| crystal | space group | functional | heat of formation [eV/atom] |
|---|---|---|---|
| RbPbTlBr6 | P312 | r2SCAN+rVV10 | -1.24 |
| MgHgIn2F10 | P-1 | GGA-PBEsol | -2.43 |